crystal & space group & case & theory & remark & E_f [eV] \\
\hline
Al4Co2Ru3Ta & Amm2, No. 38 & neutral Ru vacancy (V_Ru) (next to 4 Al, 2 Co, 4 Ru and 4 Ta), 40-site supercell, all Δμ = 0 relative to the elemental phases & PET-OMat-S (machine-learned potential) & - & 2.01 \\
Fe5Gd & P6/mmm, No. 191 & neutral Fe vacancy (V_Fe) (6-fold site), in the iron-rich limit, using a cell of 36 atoms & DFT-r2SCAN & doubtful: it includes the strain energy of another functional's geometry & 1.15 \\
ordered In0.125Ga0.375Al0.5As & Pm, No. 6 & neutral As-on-Ga antisite (As_Ga) (site 1 of 3), 32-site supercell, all Δμ = 0 relative to the elemental phases & DFT-r2SCAN & - & 2.17 \\
PtBaP2 & P2/m, No. 10 & neutral Pt-on-P antisite (Pt_P), 32-site supercell, all Δμ = 0 relative to the elemental phases & vdW-DF2 & doubtful: it includes the strain energy of another functional's geometry & 1.19 \\
Ni3PtCo2Fe2 & Pmm2, No. 25 & neutral Pt vacancy (V_Pt), 32-site supercell, all Δμ = 0 relative to the elemental phases & DFT-PBEsol & - & 2.28 \\
AuBa2P & R-3m, No. 166 & neutral Ba self-interstitial (Ba_i), 28-site supercell, all Δμ = 0 relative to the elemental phases & DFT (LDA) & doubtful: it includes the strain energy of another functional's geometry & -0.57 \\
SnPbSSe & Pm, No. 6 & neutral Pb-on-Sn antisite (Pb_Sn) (next to 3 Se), 32-site supercell, all Δμ = 0 relative to the elemental phases & DFT-HSE06 & doubtful: it includes the strain energy of another functional's geometry & -0.16 \\
PdRh2MgB & P4/mmm, No. 123 & neutral Mg-on-Rh antisite (Mg_Rh), 30-site supercell, all Δμ = 0 relative to the elemental phases & BEEF-vdW & doubtful: it includes the strain energy of another functional's geometry & -0.30 \\
TlScNa2Cl6 & R3, No. 146 & neutral Sc-on-Tl antisite (Sc_Tl), 40-site supercell, all Δμ = 0 relative to the elemental phases & DFT-PBEsol & - & 0.27 \\
BaYAgS2Se & Cmcm & neutral Ba vacancy, 36-atom cell, from the pure elements & MACE-MPA-0+D3(BJ) (machine-learned potential) & - & 5.17 \\
In5NAs4 & I-4, No. 82 & neutral As self-interstitial (As_i), 30-site supercell, all Δμ = 0 relative to the elemental phases & r2SCAN+D3(BJ)-ATM & - & 3.02 \\
In8P7As & Pmmm & neutral In vacancy (site 3 of 4), 32-atom cell, from the pure elements & DFT-PBEsol & doubtful & 2.13 \\
ordered NbW1.5Mo0.5C3 & Pmm2, No. 25 & neutral W vacancy (V_W) (site 3 of 3), 48-site supercell, all Δμ = 0 relative to the elemental phases & PET-OMat-S (machine-learned potential) & - & 6.20 \\
ordered K0.5Na0.5LiS & P4mm, No. 99 & neutral K-on-Na antisite (K_Na), 24-site supercell, all Δμ = 0 relative to the elemental phases & DFT-r2SCAN & - & -0.18 \\
ordered Sc0.375In0.375Al0.25N & P3m1, No. 156 & neutral Sc-on-Al antisite (Sc_Al) (site 1 of 2), 32-site supercell, all Δμ = 0 relative to the elemental phases & r2SCAN+rVV10 & - & -0.55 \\
ZrTi4S10 & P-3m1 & neutral Zr interstitial, 45-atom cell, from the pure elements & BEEF-vdW & doubtful: it includes the strain energy of another functional's geometry & -2.61 \\
NiIrSe4 & C2/m, No. 12 & neutral Se vacancy (V_Se) (next to 2 Ir and 1 Ni), 36-site supercell, all Δμ = 0 relative to the elemental phases & N12 & doubtful: it includes the strain energy of another functional's geometry & 1.46 \\
Rh2Au3Zn4 & P-3m1 & neutral Au vacancy (next to 3 Au, 4 Rh and 7 Zn), 36-atom cell, from the pure elements & MS-PBEl & doubtful: it includes the strain energy of another functional's geometry & 0.91 \\
ordered Cd0.8Hg0.2Te & Cm, No. 8 & neutral Hg-on-Te antisite (Hg_Te) (site 5 of 5), 30-site supercell, all Δμ = 0 relative to the elemental phases & DFT-HSE06 & doubtful: it includes the strain energy of another functional's geometry & 2.85 \\
Al4In3P6As & Cm, No. 8 & neutral P vacancy (V_P) (site 1 of 6), 42-site supercell, all Δμ = 0 relative to the elemental phases & SevenNet-0 (machine-learned potential) & - & 2.43 \\
AlCdLa3S7 & P6_3, No. 173 & neutral Li interstitial (Li_i), 24-site supercell, all Δμ = 0 relative to the elemental phases & DFT (LDA) & doubtful: it includes the strain energy of another functional's geometry & -0.29 \\
Pt3IrBa2Ge4 & P-4m2, No. 115 & neutral Pt self-interstitial (Pt_i), 30-site supercell, all Δμ = 0 relative to the elemental phases & DFT-HSE06 & doubtful: it includes the strain energy of another functional's geometry & 0.65 \\
Fr4AuCl3 & Cmmm & neutral Cl-on-Au antisite, 32-atom cell, from the pure elements & PET-MAD-S 1.6 (machine-learned potential) & - & -3.71 \\
Nb2HfTi2C5 & R3m, No. 160 & neutral Hf vacancy (V_Hf), 40-site supercell, all Δμ = 0 relative to the elemental phases & WC & doubtful: it includes the strain energy of another functional's geometry & 8.06 \\